DFT results

When the encounter complex in the gas-phase protolytic reaction of Hf(OH)3I with H2O yielding Hf(OH)4 and HI (singlet) is calculated with ωB97X-D3(BJ), the Hf-I internuclear distance for the bond broken in going from reactants to products is 2.77 angstrom, the MBO of the Hf–I bond that breaks in the reaction is 0.84, the H-O internuclear distance for the bond broken in going from reactants to products is 0.97 angstrom, the MBO of the H–O bond that breaks in the reaction is 0.95, the hafnium–oxygen distance for the bond that the reaction forms is 2.37 angstrom and the Mayer bond order (MBO) of the Hf–O bond created during the reaction is 0.34.
When the gas-phase TS for protolytic formation of Hf(CH3O)2I2 from Hf(CH3O)I3 and CH3OH with release of HI (singlet path) is calculated with ωB97X-D3(BJ), the distance between the Hf and I atoms of the bond being broken is 3.20 angstrom, the Mayer bond order of the scissile hafnium–iodine bond is 0.29, the distance between the H and O atoms of the bond being broken is 1.55 angstrom, the Mayer bond order of the scissile hydrogen–oxygen bond is 0.14, the d(Hf–O) of the forming bond is 1.99 angstrom and the Hf–O Mayer bond order (forming bond) is 0.85.